{"formula": "FeAlF5", "sg": "Immm", "case": "(100) surface, 7.2 Å film", "xc": "vdW-DF-C09", "remark": "doubtful: it includes the strain energy of another functional's geometry", "surface energy per unit area [J m-2]": 0.92}